Calculated properties

Q: What does rev-vdW-DF2 give for a parallel bilayer of GaSe-type GaTe in AbbA AbbA stacking (atomic planes listed from the bottom, A/B/C for anions and a/b/c for cations) (remark: not checked against measurements; sensitive to the choice of valence shells)?
A: The E − E(AbbA BccB) is 86.76 meV per unit cell and the perpendicular distance between facing atomic planes of neighbouring layers is 4.218 Å.

Q: What does rev-vdW-DF2 give for two parallel GaS layers in AbbA AbbA registry (-2% equibiaxial strain, bottom-up stacking notation, uppercase anions) (remark: not checked against measurements)?
A: The E − E(AbbA BccB) is 57.28 meV per unit cell and the perpendicular distance between facing atomic planes of neighbouring layers is 3.726 Å.